With PBEsol on r²SCAN geometries, we obtain for zinc at the boron position in NbB$_{2}$ (P6/mmm) (remark: not checked against measurements) a defect formation energy of dissolved Zn, chemical potentials fixed by bulk Zn and bulk B of 2.72 eV.
With r²SCAN, we obtain for V on Ni's site in NiAl (Pm-3m) (remark: not checked against measurements) a defect formation energy of dissolved V, chemical potentials fixed by bulk V and bulk Ni of 1.42 eV.
Calculations on the point defect Pd_Zr in hexagonal ZrB2 (zirconium diboride) (P6/mmm) with optB86b-vdW on r²SCAN geometries (remark: not checked against measurements; may not be converged with the cell's size) yield a defect formation energy of dissolved Pd, chemical potentials fixed by bulk Pd and bulk Zr of 5.01 eV.
With r²SCAN+rVV10 on rescaled r²SCAN geometries, we obtain for the point defect N_i in trigonal W2C (ditungsten carbide) (P-31m) (minimum-energy position, for NH3 decomposing to dissolved N and free H2) (remark: not checked against measurements; the lowest interstitial has a host atom off its site, which may take a high barrier to reach; in the undisturbed crystal it would dissolve less, bind to vacancies more strongly and perhaps move faster) a solution energy E_sol excluding zero-point energy of 1.79 eV and a ZPE-corrected solution energy (ZPE from r2SCAN) of 1.37 eV.
Calculations on the point defect Sn_Si in orthorhombic TiSi (titanium monosilicide) (Pnma) (chemical potentials bounded by the elemental phases or spontaneous vacancy formation, competing compounds not considered) with RPBE on r²SCAN geometries (remark: not checked against measurements) yield a dissolution energy of Sn from bulk Sn (Ti-rich) of 0.47 eV and a dissolution energy of Sn from bulk Sn (Si-rich) of 1.95 eV.
Calculations on a single interstitial Sn atom in a-La2O3 (charge state +3, E_F at midgap, averaged over the lowest-energy site of each cell) with r²SCAN (remark: not checked against measurements; a learned potential made the glass; an electronic state is unsure; the glass settled further in some cells) yield a solution energy relative to bulk Sn of 0.61 eV and a formation energy with μ_Sn set to the energy of an isolated Sn atom of -2.52 eV.
With RPBE on r²SCAN geometries, we obtain for Os on Cu's site in CuAl2 (I4/mcm) (rich limits set by the pure elements or spontaneous vacancies, ignoring other compounds) (remark: not checked against measurements) a dissolution energy of Os from bulk Os (Cu-rich) of -0.43 eV and a dissolution energy of Os from bulk Os (Al-rich) of -0.89 eV.
Calculations on the point defect Nb_Ni in orthorhombic Ni2Si (dinickel silicide) (Pnma) (lowest-energy inequivalent site, rich limits bounded by the elemental phases or spontaneous vacancy formation, competing compounds not considered) with optB86b-vdW on r²SCAN geometries (remark: not checked against measurements) yield a dissolution energy of Nb from bulk Nb (Ni-rich) of 0.90 eV and a dissolution energy of Nb from bulk Nb (Si-rich) of 0.09 eV.
With PBEsol on r²SCAN geometries, we obtain for the point defect Co_Si in orthorhombic IrSi (iridium monosilicide) (Pnma) (chemical potentials bounded by the elemental phases or spontaneous vacancy formation, competing compounds not considered) (remark: not checked against measurements) a dissolution energy of Co from bulk Co (Ir-rich) of 1.67 eV and a dissolution energy of Co from bulk Co (Si-rich) of 3.13 eV.
With PBEsol on rescaled r²SCAN geometries, we obtain for argon trapped by the nitrogen vacancy in hexagonal TaN (tantalum nitride) (P-62m) (Ar with 5 Ta and 4 N neighbors, including vacancy formation, chemical potentials from gaseous Ar and pure N) (remark: not checked against measurements) a solution energy E_sol excluding zero-point energy of 14.25 eV and a ZPE-corrected solution energy (ZPE from r2SCAN) of 14.31 eV.
Calculations on Ca on Mo's site in Mo2N (I41/amd) with r²SCAN (remark: not checked against measurements; the host's order may not be its lowest; the perfect host can distort, which makes this less sure; the ideal crystal is unstable in this method; may not be converged with the cell's size) yield a defect formation energy of dissolved Ca, chemical potentials fixed by bulk Ca and bulk Mo of -0.52 eV.
Calculations on interstitial Mn in Nb4N3 (I4/mmm) with RPBE on r²SCAN geometries (remark: not checked against measurements) yield a solution energy of Mn relative to bulk Mn of 3.94 eV.
With PBE0-D3(BJ) on r²SCAN+rVV10 geometries, we obtain for one H2O molecule in amorphous ZrSiO4 (at one cell's lowest site, centred 2.28 Å from the nearest atom of the undisturbed glass, closest contact H to O 1.59 Å) (remark: not checked against measurements; a learned potential made the glass; bonds of the glass change; for the intact gas, which may also react with the glass) an incorporation energy E_inc (free-gas reference, negative means bound) of -1.12 eV.
With RPBE on r²SCAN geometries, we obtain for the point defect Cd_Al in cubic Al3Sc (scandium trialuminide) (Pm-3m) (remark: not checked against measurements) a defect formation energy of dissolved Cd, chemical potentials fixed by bulk Cd and bulk Al of 0.47 eV.
Calculations on the point defect W_i in orthorhombic TiSi2 (titanium disilicide) (Cmcm) with PBEsol on r²SCAN geometries (remark: not checked against measurements) yield a solution energy of W relative to bulk W of 4.61 eV.
Calculations on an extra Ru atom in amorphous CaMgSi2O6 (charge +2, Fermi level at mid-gap, mean over cells' lowest sites) with r²SCAN+rVV10 on r²SCAN geometries (remark: not checked against measurements; a learned potential made the glass) yield a solution energy relative to bulk Ru of 2.96 eV and a formation energy with μ_Ru set to the energy of an isolated Ru atom of -3.71 eV.